Simulation summary

With PBE, we obtain for Cu substituting for Zr in HfZrO4 (I41/a) (1 in 4) a net spin moment of the cell of 1 μB and a largest spin moment on one atom of 0.531 μB.
With r²SCAN, we obtain for a neutral W vacancy defect (VW) in tungstic oxide (P4/nmm) (supercell size: 32 atoms) a net spin moment of the cell of 4 μB and a largest spin moment on one atom of 2.104 μB.